1. Al5InTe3Se3, atomically thin sheet: HSE (remark: doubtful: it includes the strain energy of another functional's geometry) mixing enthalpy ΔH_mix with respect to In2TeSe and Al2TeSe in the same 2D structure 7.543 meV atom⁻¹